Simulation summary

Compound	Symmetry	Case	Method	Remark	Result	measured
KSnH	Ama2, No. 40	-	BEEF-vdW	without LO-TO splitting	highest zone-center phonon frequency 1409 cm-1	-
Ga2AlPSb2	I-4m2, No. 119	-	r²SCAN	without LO-TO splitting	highest zone-center phonon frequency 292 cm-1	-
WNbSi2	P4mm, No. 99	-	GGA-PBEsol	-	formation energy -0.4 eV/atom	-
SrRhGa	P4/nmm	-	HSE06	-	volume 24 Å³/atom	-
Al3InP2As2	Pmm2, No. 25	-	GGA-PBEsol	-	bulk modulus 75 GPa	-
Ti3S	R-3c, No. 167	-	GGA-PBEsol	-	bulk modulus 127 GPa	-
Mn2InAl	P4/mmm, No. 123	-	r²SCAN	doubtful	volume 16 Å³/atom	-
Ni2Li	P-3m1, No. 164	-	r2SCAN+rVV10	doubtful	net magnetic moment 0.4 μB/atom	-
KTlSe2	I4/mcm, No. 140	-	RPA@r2SCAN	-	formation energy -0.8 eV/atom	-
LiNbO3-type ZnTiO3	-	(0001) plane strained biaxially by -1.5%	HLE17	-	calculated smallest direct gap 3.098 eV	unstrained ZnTiO3 (R-3): band gap = 3.06 eV
Au3Cu	I4/mmm, No. 139	(100) plane strained biaxially by -1.2%	r²SCAN	-	lattice constant c 7.970 Å; density 16.86 g/cm³; mean distance to the nearest neighbour 2.796 Å; shortest distance from Au to its first shell of neighbours 2.785 Å; longest distance from Au to its first shell of neighbours 2.877 Å; strain normal to the (100) plane 2.206 %	-
SrCuNiZn2	Cmcm, No. 63	-	GGA-PBEsol	-	density of states within about 0.2 eV of the Fermi level 0.509 states/eV per atom; shear modulus (Hill average) 24.00 GPa; Young's modulus (Hill average) 64.95 GPa; Poisson's ratio (Hill average) 0.353; longitudinal speed of sound in a polycrystal 4.052 km/s; transverse speed of sound in a polycrystal 1.931 km/s	-
CuInSi2O6	R32, No. 155	-	r²SCAN	-	lattice constant a 4.963 Å; lattice constant c 12.32 Å; density 6.264 g/cm³; mean distance to the nearest neighbour 1.859 Å	-
Cu2SnS2Se	Cmc21	-	PET-OMat-S (machine-learned potential)	-	formation energy -0.3 eV/atom	-
Ag3GaP2O8	C2/m, No. 12	with the lattice vectors of Na3GaP2O8	HSE06	-	calculated smallest direct gap 3.872 eV	-
B5N3PAs	Imm2, No. 44	pressurized to 6 GPa	r²SCAN	-	lattice constant a 2.844 Å; lattice constant b 2.854 Å; lattice constant c 20.09 Å; density 4.115 g/cm³; mean distance to the nearest neighbour 1.716 Å; shortest distance from B to its first shell of neighbours 1.648 Å	-
Ba3As2	P-3m1, No. 164	-	LDA	-	formation energy -1.1 eV/atom	-
RbB3S5	P1, No. 1	with the lattice vectors of KB3S5	GGA-PBEsol	-	calculated band gap 2.4 eV	-
Sn2SeS3	R-3m, No. 166	(0001) plane strained biaxially by -1.2%	MACE-MPA-0 (machine-learned potential)	-	volume 24 Å³/atom	-
Ni7Zn	Fm-3m, No. 225	-	r²SCAN	-	net magnetic moment 0.5 μB/atom	-
Ba4AsBrCl4	Cm, No. 8	-	GGA-PBEsol	doubtful	mean electron effective mass 0.49 m_e	-
In4Sb2S3	P-3m1, No. 164	-	r2SCAN+D3(BJ)	without LO-TO splitting	highest zone-center phonon frequency 271 cm-1	-
Li4CuNCl2	Immm, No. 71	-	HSE06	-	calculated smallest direct gap 2.475 eV; hole mass (harmonic mean over directions) 1.091 m_e	-
TiCu7	Fm-3m, No. 225	with the lattice vectors of TiIr7	PBEsol+SOC	doubtful	net magnetic moment 0.1 μB/atom	-